Simulation summary

Rb5CuCl6 (space group C2/m) by r2SCAN+SOC => SOC-corrected r2SCAN band gap 2.92 eV
cubic Rb2CuSbCl6 (space group Fm-3m, #225) by r2SCAN+SOC => SOC-corrected r2SCAN band gap 0.80 eV
K2LaTa5O15 (space group P4/mbm) by r2SCAN+SOC => SOC-corrected r2SCAN band gap 3.07 eV
rhombohedral Ba2AgO2Br (space group R-3m, #166) by r2SCAN+SOC => SOC-corrected r2SCAN band gap 3.01 eV